DFT results

amorphous In-Ga oxide (In:Ga = 1:1), O atom (bonded to 4 In; 2.68 Å from the defect) at interstitial H (charge -1; as H on metal; nearest metals Ga at 1.6 Å, In at 1.8 Å, Ga at 3.3 Å, In at 3.3 Å and In at 3.5 Å) / r2SCAN (remark: such values missed their lab check; a learned potential made the glass; usually not the lowest form at this charge; includes a lasting rearrangement of the glass) / quadrupole coupling C_Q of ¹⁷O: -2.12 MHz / field-gradient asymmetry η: 0.33
single Nb adatom on a free-standing pristine GaSe monolayer, TS for passing through the sheet / r2SCAN+rVV10 (remark: the top is a crossing of two electronic states; the highest hop lies on one face, not in the crossing) / distance from the sheet's mid-plane: 3.86 Å / Bader charge of Nb: 0.61 e / Hirshfeld moment of Nb: 3.48 μB / net spin moment: 5 μB / shortest Nb-Se distance: 2.58 Å / shortest Nb-Ga distance: 2.68 Å
polar orthorhombic (Pca21) HfO2 with Sc on 12.5% of the cation sites and Ta on 12.5% of the cation sites, stress-free, one quasi-random Hf24Sc4Ta4O64 cell, single domain, axis 1 the long one and 3 along the polarization as counted from fluorite / r2SCAN (remark: not checked against measurements) / elastic constant C44: 93 GPa / elastic constant C55: 88 GPa / elastic constant C66: 131 GPa
amorphous In-Zn oxide (In:Zn = 1:1), In atom (with a share of the trapped electrons; neighbours O at 2.15, 2.17, 2.28 and 2.40 Å; nearest metal In at 2.83 Å; 1.9 Å from the defect) at an O vacancy (charge 0; the missing O was bonded to 3 In; nearest metals In at 1.8 Å, In at 1.9 Å, In at 2.7 Å, Zn at 3.0 Å and Zn at 3.3 Å) / r2SCAN (remark: a learned potential made the glass) / gain of s electrons in the atom's sphere (relative to the same atom without the defect): 0.09
gaseous Rh(SiH2Cl)Cl2(PF3)2 / ωB97X-D3(BJ) (remark: a species has a lower, rearranged form) / dipole moment: 3.76 D
gas-phase dissociative ionization e⁻ + MoO2Cl(OMe) → MoO2Cl + OCH3⁺ (rearranged) + 2 e⁻ / CCSD(T)//ωB97X-D3(BJ) (remark: not checked against measurements; some of this molecule's thresholds have a large triples correction) / thermochemical threshold energy at 0 K: 11.38 eV
aqueous cleavage of the Si-O bond of Si(OH)3-OH by H2O2 (keeping its O-O bond), associative pathway, 3 additional explicit waters, etchant concentration 1 mol/L / DLPNO-CCSD(T)/CBS//B3LYP-D4 plus ωB97M-V/SMD solvation (remark: this method missed its lab check) / Gibbs energy barrier at 25 °C (largest rise from the reactants or any minimum reached first): 84.4 kJ/mol / log10 of the Eyring rate per bond in s⁻¹ (25 °C, 1 mol/L of etchant): -2.0
amorphous In-Ga-Zn oxide (In:Ga:Zn = 2:3:1), O atom (neighbours Ga at 1.83 Å (which has 4 O), Ga at 1.86 Å (5 O), Zn at 2.24 Å (4 O)), defect-free, quenched sample 2 / r2SCAN ΔSCF (remark: not checked against measurements; a learned potential made the glass) / core-level O 1s binding-energy shift (relative to its element's mean in the defect-free film): -0.45 eV
α-quartz SiO2(0001) with 9.7 OH per nm², all in geminal Si(OH)2 pairs, etch step (*O)2Si(OH)2 + HCl(g) → (*O)SiCl(OH)2 + *OH (HCl breaking the Si-O back bond), 1.44 nm² supercell / transition-state theory on r2SCAN+rVV10 (remark: this method missed its lab check on barriers) / log10 of the rate of crossing the barrier in s⁻¹ (from the gas at 1 Torr, per free site, 25 °C): -24.0 / log10 of the rate of crossing the barrier in s⁻¹ (from the gas at 1 Torr, per free site, 250 °C): -12.8 / log10 of the rate of crossing the barrier in s⁻¹ (from the gas at 1 Torr, per free site, 600 °C): -6.7 / log10 of the rate constant of crossing the barrier in s⁻¹ (from the adsorbed state, 25 °C): -18.8 / log10 of the rate constant of crossing the barrier in s⁻¹ (from the adsorbed state, 250 °C): -5.9 / log10 of the rate constant of crossing the barrier in s⁻¹ (from the adsorbed state, 600 °C): 1.0
Cl-substitutional C in freestanding ML BiOCl / rev-vdW-DF2 (remark: the same atoms are lower as another defect; one charge is never the lowest in HSE06 (negative U); such values missed their lab check) / transition level above valence band (0/-1): 1.73 eV / transition level below conduction band (0/-1): 1.02 eV / transition level relative to the vacuum level (0/-1): -5.93 eV
silicon, H–vacancy defect pair (H_i–V_Si), charge 0, spin 1/2, about Cs symmetry, nucleus: Si with 3 Si at 2.35 to 2.49 Å, 3.72 Å from the atom with the most spin, mean of 2 alike / DD-PBE0 on HSE06 geometries (remark: the isotropic part lacks core polarization) / isotropic ²⁹Si hyperfine coupling a: -28.3 MHz / axial ²⁹Si hyperfine coupling b (A∥ = a + 2b): -1.92 MHz
amorphous GaZnO_x (Ga/Zn = 1/2), O atom (neighbours Ga at 1.84 Å (which has 4 O), Zn at 1.87 Å (4 O), Zn at 1.99 Å (4 O); 2.63 Å from the defect) at an O vacancy (charge +2; the missing O was bonded to 1 Ga and 2 Zn; nearest metals Zn at 2.1 Å, Ga at 2.5 Å, Zn at 2.5 Å, Ga at 2.6 Å and Ga at 3.7 Å) / HSE06 ΔSCF on r2SCAN geometries (remark: not checked against measurements; a learned potential made the glass; without the cell's charged background, about 0.2 eV higher per unit of positive charge) / core-level O 1s binding-energy shift (relative to its element's mean in the defect-free film): 0.26 eV
Si2N2O [Cmc21], Al on Si's site, charge 0, spin 1/2, about C1 symmetry, nucleus: N with 2 Si at 1.68 to 1.70 Å and 1 Al at 1.81 Å, 2.89 Å from the atom with the most spin / DD-PBE0 on HSE06 geometries / isotropic ¹⁴N hyperfine coupling a: 5.62 MHz / axial ¹⁴N hyperfine coupling b (A∥ = a + 2b): 2.35 MHz / quadrupole coupling eQVzz/h of ¹⁴N: -1.45 MHz / net spin on the atom (in its Voronoi cell): 0.042 electrons
nitrogen incorporated in place of oxygen in an amorphous In-Ga-O network (In-to-Ga ratio of 2 to 1), 4-fold O site, pre-defect distances 1.92/1.93 Å to Ga and 2.12/2.17 Å to In / r2SCAN (remark: a learned potential made the glass; not checked against measurements, and a related check on crystals missed; one site in one model) / reaction energy of filling the O vacancy (negative if favourable) (from ½N2, charge 0 when empty and -1 when filled, Fermi level at the conduction band minimum): -0.20 eV / reaction energy of filling the O vacancy (negative if favourable) (from ½N2, charge +2 when empty and -1 when filled, Fermi level at the conduction band minimum): 0.68 eV
CH3CH2CH3/RhAl(110) with mixed Al/Rh termination / rev-vdW-DF2 / zero-point energy change on adsorption: -0.02 eV / net Bader charge on the adsorbate: -0.01 e / work function change on adsorption (one adsorbate per 1.01 nm²): -0.38 eV / highest harmonic wavenumber of the adsorbate: 2995 cm-1
amorphous InZnO_x (In/Zn = 1/5), O atom (bonded to 1 In and 3 Zn; 3.93 Å from the defect) at an O vacancy (charge +2; the missing O was bonded to 4 Zn; nearest metals Zn at 2.1 Å, Zn at 2.5 Å, Zn at 2.6 Å, Zn at 2.7 Å and Zn at 3.7 Å) / r2SCAN (remark: not checked against measurements; a learned potential made the glass; includes a lasting rearrangement of the glass; without the cell's charged background, about 0.2 eV higher per unit of positive charge; with the core hole its sign may differ) / initial-state O 1s binding-energy shift (relative to its element's mean in the defect-free film): -0.24 eV / initial-state O 1s binding-energy shift (relative to the same atom without the defect): 0.32 eV